Simulation summary

Q: What does PBE+D3(BJ) give for Ir1 S4 Ta1 (P2/m, no. 10)?
A: The volume is 18.2 Å³ per atom.

Q: What does SevenNet-0 (machine-learned potential) give for magnesium phosphide (P-3m1, no. 164) (remark: without LO-TO splitting)?
A: The top optical phonon is 318 cm⁻¹.

Task: estimate the DFT-r2SCAN result for ordered Ta0.5Nb0.5W (F-43m, no. 216) (under 3 GPa pressure).
Answer: density of states within about 0.2 eV of the Fermi level 0.678 states/eV per atom and mean Fermi velocity 6.983 10⁵ m/s

Task: estimate the HSE06@PBE result for Mo2 Re1 S8 Ta1 (Pmm2, no. 25) (+2% biaxial (010) strain at constant perpendicular cell length).
Answer: calculated band gap 0.99 eV

Q: What does DFT-PBEsol give for Al1 As1 In1 P1 (Pmn2_1, no. 31)?
A: The energy of formation is -0.34 eV per atom.

Q: What does DFT-PBEsol give for Ni4B3 (Pnma) (-0.8% biaxial strain in the (010) plane)?
A: The longest distance from B to its first shell of neighbours is 2.348 Å and the strain normal to the (010) plane is 0.952 %.

Q: What does DFT-r2SCAN give for fcc palladium (under 6 GPa pressure)?
A: The lattice constant a is 3.873 Å, the density is 12.17 g/cm³, the mean distance to the nearest neighbour is 2.739 Å, the shortest distance from Pd to its first shell of neighbours is 2.739 Å, the longest distance from Pd to its first shell of neighbours is 2.739 Å and the change in volume is -2.919 %.
Experiment gives Pd (fcc, Fm-3m) at ambient pressure a = 3.89 Å (298 K) and a density of 11.99 g/cm³ (293 K).

Q: What does DFT-PBEsol give for AgAu3O2 (R-3m) (remark: doubtful)?
A: The lattice constant c is 9.935 Å.

Task: estimate the HSE06@PBE result for a sheet of Mo2S3Se (+0.75% uniaxial strain along a shortest lattice vector).
Answer: calculated band gap 2.10 eV

Task: estimate the DFT (LDA) result for Ge1 O8 Si1 Sn2 (Cmm2, no. 35).
Answer: hole mass (harmonic mean over directions) 1.425 m_e

Q: What does PET-OMat-S (machine-learned potential) give for As1 Hg1 P1 Zn2 (P4mm, no. 99)?
A: The volume is 22.4 Å³ per atom.

Q: What does SCAN give for Al1 La2 O6 Sc1 (R-3, no. 148) (ε_biax = +0.8% in the (0001) plane)?
A: The mean electron mass is 2.30 electron masses.

Q: What does DFT-PBEsol give for lanthanum hexaboride (Pm-3m, no. 221) (lattice fixed to that of SrB6) (remark: without LO-TO splitting)?
A: The top optical phonon is 1232 cm⁻¹.
When unstrained LaB6 (Pm-3m) is measured, the highest zone-centre phonon is 1258 cm⁻¹ (single crystal, A1g mode, highest of the Raman-active modes, Raman scattering).

Q: What does GLLB-SC give for Ge1 In2 O7 Si1 (Cm, no. 8)?
A: The mean electron mass is 0.36 electron masses.

Q: What does DFT-PBEsol give for a freestanding sheet of Mo1 S2 Se6 W3 (under an in-plane biaxial strain of -1%)?
A: The hole mass (harmonic mean over directions) is 0.508 m_e, the energy relative to the unstrained cell is 3.191 meV/atom and the mean in-plane stress, positive in tension is -1.637 N/m.

Q: What does PET-OMAD-S (machine-learned potential) give for Al2 C4 Nb3 Ti3 (P3m1, no. 156)?
A: The energy of formation is -0.75 eV per atom.